First-principles data

PBEsol ΔSCF on r2SCAN geometries run on HfZrO4 (Pc), N on O's site next to Ti on Hf's site, polar orthorhombic phase, Hf and Zr in alternate (001) planes, charge +3, on the O site with 2 Hf at 2.04 to 2.13 Å and 1 Zr at 2.17 Å, atom: Ti with 6 O at 1.91 to 2.23 Å and 1 N at 1.98 Å, part of the defect (remark: such values missed their lab check, which had only other elements) finished: Ti 2p core-level binding energy shift relative to substitutional Ti on the Hf site in charge state 0 = -0.10 eV
HSE06 ΔSCF on r2SCAN geometries run on monoclinic hafnium oxide, complex of an indium dopant on a hafnium site and a titanium dopant on a hafnium site, charge -1, atom: Ti with 7 O at 1.83 to 2.40 Å, part of the defect (remark: such values missed their lab check, which had only other elements) finished: Ti 2p core-level binding energy shift relative to substitutional Ti on the Hf site in charge state 0 = -0.33 eV